Simulation summary

TiN (titanium nitride) (space group Fm-3m, #225), periodically ordered alloy containing 1 P_N per 8 N lattice sites, neutral Ti8N7P cell of symmetry Fm-3m / r2SCAN meta-GGA / mean lattice constant a (of the host's cell): 4.341 Å
Ge (space group Fd-3m), ordered alloy with Ga on 1 of 16 Ge sites, neutral Ge15Ga cell of symmetry F-43m / GGA-PBEsol / mean lattice constant a (of the host's cell): 5.675 Å
Cu (space group Fm-3m, #225), periodically ordered alloy containing 1 Li_Cu per 16 Cu lattice sites, neutral Cu15Li cell of symmetry Im-3m / r2SCAN meta-GGA / mean lattice constant a (of the host's cell): 3.576 Å
Ru (space group P63/mmc, #194), periodically ordered alloy containing 1 Mg_Ru per 16 Ru lattice sites, neutral Ru15Mg cell of symmetry P-6m2 / GGA-PBEsol / mean lattice constant a (of the host's cell): 2.699 Å / mean lattice constant c (of the host's cell): 4.273 Å
W (space group Im-3m, #229), periodically ordered alloy containing 1 Pb_W per 16 W lattice sites, neutral W15Pb cell of symmetry Pm-3m / RPBE / mean lattice constant a (of the host's cell): 3.221 Å